Q: What does r²SCAN give for Sc7Sn3C2 [Cmmm]?
A: The Sc–C nearest-neighbor distance is 2.23 Å and the Sc–Sn nearest-neighbor distance is 3.07 Å.